Crystal	Space group	System	Theory	Result
tetragonal Au₄Pb intermetallic	No. 87	-	r2SCAN	electronic density of states near the Fermi level (within about 0.2 eV) 0.301 states/eV per atom
monoclinic Mg₂Al intermetallic	No. 15	-	PBEsol	electronic density of states near the Fermi level (within about 0.2 eV) 0.436 states/eV per atom; G_H 14.01 GPa; VRH-averaged elastic modulus E 38.34 GPa; Poisson's ratio (Voigt–Reuss–Hill average) 0.369; polycrystalline longitudinal sound velocity 5.688 km s⁻¹; S-wave velocity of the polycrystalline material 2.594 km s⁻¹
tetragonal sodium thallium niobium oxide (Na₂TlNbO₄)	No. 121	-1% equibiaxial strain in (110)	MACE-MPA-0+D3(BJ) (machine-learned potential)	average volume per atom 17 A^3/atom
tetragonal ZrRuIr₂ intermetallic	No. 123	-	r2SCAN	average volume per atom 15 A^3/atom